According to DFT (r2SCAN), In2AlGaSe6 (P1) (+2.25% uniaxial strain along [001]) has a conduction-band effective mass of 0.19 m_0.

According to DFT (r2SCAN), Cd1 Li2 Te2 (No. 11) (remark: doubtful: the result may have an error that comes from the set-up or the analysis) has a conduction-band effective mass of 0.34 m_0.

According to r2SCAN+D3(BJ)-ATM, C8H5ClN4 (No. 2) (at 1.5 GPa) has a conduction-band effective mass of 1.52 m_0.

At the DFT (r2SCAN) level, MgZn3TeSe3 (Cm) shows a conduction-band effective mass of 0.15 m_0.

According to hybrid DFT (HSE06), C2H8ZnN2O4Te2 (P21/c) (at 8 GPa) has a conduction-band effective mass of 0.86 m_0.

At the DFT (PBEsol) level, S3 Sb2 (No. 167) (remark: doubtful: it relaxed to a cell whose proportions differ from the given one's by over 8%) shows a conduction-band effective mass of 0.20 m_0.

At the rVV10 level, In1 S2 Sb1 (No. 160) (+1.5% biaxial strain in the (0001) plane, other dimensions held) shows a conduction-band effective mass of 0.39 m_0.

At the r2SCAN+D3(BJ) level, C6H6BIO2 (No. 2) (at 1 GPa) shows a conduction-band effective mass of 1.74 m_0.

According to r2SCAN+SOC, Lu8O8H7F (R3m) has a conduction-band effective mass of 0.87 m_0.

At the DFT (PBEsol) level, H1 Li2 P1 S4 (No. 1) (remark: doubtful) shows a conduction-band effective mass of 1.29 m_0.

According to DFT (r2SCAN), AgCdAlTe3 (Cm) (+1.6% biaxial strain in the (001) plane, other dimensions held) has a conduction-band effective mass of 0.12 m_0.

At the DFT (r2SCAN) level, Cd3 S2 Te1 (No. 8) (+4.5% biaxial strain in the (001) plane, other dimensions held) shows a conduction-band effective mass of 0.11 m_0.

According to DFT (r2SCAN), O2 Sr1 (No. 62) (remark: doubtful: the k-points may have missed a band edge, or a crossing of bands) has a conduction-band effective mass of 1.08 m_0.

According to DFT (PBEsol), Cs2AuH5 (I4mm) (-1% biaxial strain in the (001) plane) has a conduction-band effective mass of 0.71 m_0.

According to vdW-DF-cx, Cl (No. 64) (remark: doubtful) has a conduction-band effective mass of 7.89 m_0.

At the DFT (PBEsol) level, ordered Ga0.2Al0.8As (No. 119) (+2% uniaxial strain along [110]) (remark: doubtful) shows a conduction-band effective mass of 0.16 m_0.

At the hybrid DFT (HSE06) level, Cd2 Cs2 K1 Mg2 Rb1 Sb4 (No. 42) (+1.2% uniaxial strain along [100]) shows a conduction-band effective mass of 0.18 m_0.

At the DFT (r2SCAN) level, Ca1 H6 Si1 (No. 148) shows a conduction-band effective mass of 0.42 m_0.

At the vdW-DF2 level, CdI2-type SiS2 (P-3m1) (+6.75% shear strain between [0001] and [11-20]) (remark: doubtful) shows a conduction-band effective mass of 0.42 m_0.

At the r2SCAN+rVV10 level, α-PbO (P4/nmm) (+4.5% shear strain between [100] and [001]) shows a conduction-band effective mass of 0.33 m_0.

At the DFT (LDA) level, Ag3 F7 Hf1 (No. 160) shows a conduction-band effective mass of 0.58 m_0.

At the DFT (PBEsol) level, Pb2ZnWO6 (Fm-3m) shows a conduction-band effective mass of 1.37 m_0.

According to r2SCAN+D3(BJ), C14H12O8S4 (P-1) (+0.5% uniaxial strain along [001]) (remark: doubtful) has a conduction-band effective mass of 3.15 m_0.

At the DFT (PBEsol) level, Ba1 O9 Sr2 Ti3 (No. 164) (+2.4% biaxial strain in the (0001) plane, other dimensions held) shows a conduction-band effective mass of 0.57 m_0.